Simulation summary

- K3Sb7O9S3 (#173): strained cells' stresses (r²SCAN) longitudinal modulus, as AMSET was given it 47 GPa
- MnP-type PtSi: r²SCAN, intrinsic part, bands filled at 300 K spin Hall conductivity in r2SCAN with the spin along its own flow 88 ħ/e S/cm, spin Hall conductivity in r2SCAN 97 ħ/e S/cm
- (001)-oriented MgGa2O4 surface (#62): r2SCAN meta-GGA ionization potential 7.14 eV
- Al3Ge10P3 (Pmm2): r²SCAN+rVV10 bulk modulus 80 GPa
- HgZnSe2 (Pna21), temperature: 300, mass of: Hg, mass: 65.4: Boltzmann equation in r²SCAN, with Hg's mass set to 65.4 mean lattice thermal conductivity at 300 K by the Boltzmann equation in r2SCAN, with one element's mass changed 1.66 W/(m K), lattice thermal conductivity in its best direction at 300 K by the Boltzmann equation in r2SCAN, with one element's mass changed 1.73 W/(m K), lattice thermal conductivity in its worst direction at 300 K by the Boltzmann equation in r2SCAN, with one element's mass changed 1.53 W/(m K), ratio of the best direction's lattice thermal conductivity to the worst's at 300 K by the Boltzmann equation in r2SCAN, with one element's mass changed 1.13, mean lattice thermal conductivity with one isotope of each element at 300 K by the Boltzmann equation in r2SCAN, with one element's mass changed 1.67 W/(m K), mean width of the phonons, as a share of their frequency, at 300 K by the Boltzmann equation in r2SCAN, with one element's mass changed 4.40 %
- YCrB4 (#55): r²SCAN+rVV10 largest atomic moment 1.63 μB, magnetisation 0.00 T, size of the spin polarisation at Fermi level 0.00 %, lead of parallel spins over the best other order -219 meV per magnetic atom
- SnBrF (#33): r2SCAN meta-GGA shear modulus 8 GPa, Young's modulus 19 GPa
- Ti3BeB5 (#155), spin-orbit: if heavy: phonons alone in r²SCAN, at 300 K phonon-limited resistivity at 300 K 6.77 μΩ cm, mean free path of electrons at 300 K in r2SCAN, with any correction for spin-orbit coupling 18.8 nm
- Cd2ZnBe7Te10 (C2): Boltzmann equation in r²SCAN+rVV10 share of the lattice thermal conductivity that is tunnelling between modes at 300 K by the Boltzmann equation in r2SCAN 1.44 %, ratio of the lattice thermal conductivity in r2SCAN with dispersion forces at 300 K in the best direction to that in the worst 1.1, lattice thermal conductivity in r2SCAN with dispersion forces at 300 K in the worst direction 8.95 W/(m K), mean width of the phonons, as a share of their frequency, in r2SCAN with dispersion forces at 300 K 0.6 %, mean lattice thermal conductivity at 300 K by the Boltzmann equation in r2SCAN 9.18 W/(m K)
- NiCuSi4 (#123): GGA-PBEsol shear modulus 19 GPa, Young's modulus 54 GPa
- Ti2NbFe2NiAs3 (I-4m2): r2SCAN meta-GGA density 7.30 g/cm³, energy above competing phases 31 meV/atom, cohesive energy 4.91 eV/atom
- Ga3Ge3RuSi2AsO8 (R3): r2SCAN meta-GGA formation energy -1.49 eV/atom
- Sc7Se8 (#225): r²SCAN, for the best-conducting or the mean polarisation energy of the lowest plasmon for the best-conducting or the mean polarisation 1.90 eV
- BiGaO3 (R3c): r2SCAN meta-GGA shear modulus 39 GPa, Young's modulus 106 GPa
- V2Mo3 (R-3m), (10-10) surface: r2SCAN meta-GGA surface energy 3.25 J/m2
- Mg2Nb2O7 (C2/c), temperature: 300: Boltzmann equation in r²SCAN mean lattice thermal conductivity in r2SCAN at 300 K 6.6 W/(m K), lattice thermal conductivity in its worst direction at 300 K by the Boltzmann equation in r2SCAN 6.13 W/(m K), ratio of the best direction's lattice thermal conductivity to the worst's at 300 K by the Boltzmann equation in r2SCAN 1.19, mean width of the phonons, as a share of their frequency, at 300 K by the Boltzmann equation in r2SCAN 1.79 %, share of the lattice thermal conductivity that is tunnelling between modes at 300 K by the Boltzmann equation in r2SCAN 10.15 %
- Al2O3 (#8): r2SCAN meta-GGA electronic permittivity 2.84, lowest optical vibration at Γ 25 cm⁻¹, highest vibration at Γ, with the longitudinal shift 994 cm⁻¹ [observed: Al2O3 (phase not stated): electronic permittivity 3.1 (from n squared)]
- KAlTe2 (#140): r²SCAN+rVV10 shear modulus 16 GPa, Young's modulus 39.2 GPa
- (100)-oriented Y8P6N surface (#225): r2SCAN meta-GGA surface energy 0.78 J/m2
- (10-17)-oriented Ba6PtHf5O18 surface (#166): r2SCAN meta-GGA (remark: may be polar) surface energy 1.23 J/m2
- Li3PbSb3Te7 (#146), temperature: 600, bands: hse06, carriers: electrons, doping: 19: perturbation theory (r²SCAN) electronic permittivity, as AMSET was given it 23.3
- SrTa2Si4O14 (#8), gap: HSE06, wavelength: 589, thickness: 500: r²SCAN with independent particles and HSE06's gap spread of the onset of absorption between polarisations 0.40 eV, absorption coefficient at 589 nm 0.00 per μm, limiting solar efficiency of a film 500 nm thick 0.0 %, electronic permittivity by independent particles 2.93, Abbe number 40.0
- BeGaAsTe (#156): r²SCAN+rVV10 magnetic moment 0.00 μB/atom
- beta-BiI (C2/m), (20-1) surface: r²SCAN+rVV10 ionization potential 5.48 eV